Simulation summary

crystal & symmetry & system & functional & remark & E_f [eV per atom] & measured \\
\hline
Sn2SiGeO8 & P1 & - & PBE+D3 & - & -1.60 & - \\
Mg3AsP & Cmme & - & DFT (PBEsol) & - & -0.46 & - \\
Hf3N4 & Fd-3m & - & PET-OMat-S (machine-learned potential) & - & -1.72 & - \\
ordered NiS0.5Te0.5 & R3m & ultrathin sheet, number of layers: 1 & PBE+D3(BJ) & - & -0.09 & - \\
Cs4Hg2Te3S & Pm & - & DFT (PBEsol) & - & -0.79 & - \\
CoPtNi & P3m1 & - & DFT (PBE) & doubtful: it includes the strain energy of another functional's geometry & 0.02 & - \\
Ti2NbC3 & Immm & - & SevenNet-0 (machine-learned potential) & - & -0.82 & - \\
HfSn3S8 & C2/m & - & PBE+D3(BJ) & - & -0.81 & - \\
SiGeCO6 & P2 & - & DFT (PBE) & - & -1.65 & - \\
ordered Ba0.5Ca0.5Pd2As2 & I4/mmm & - & DFT-LDA & doubtful: it includes the strain energy of another functional's geometry & -0.70 & - \\
alpha-SnO & - & - & r2SCAN meta-GGA & doubtful: it includes the strain energy of another functional's geometry & -1.36 & formation enthalpy -286 kJ/mol (tetragonal) \\
InAlGa4As6 & P3m1 & - & DFT-LDA & doubtful: it includes the strain energy of another functional's geometry & -0.30 & - \\